orthorhombic Cu₃Ge, (001) in-plane biaxial strain of -0.75% | r²SCAN | lowest optical-branch frequency at the BZ center (negative for an imaginary mode) 100.2 cm⁻¹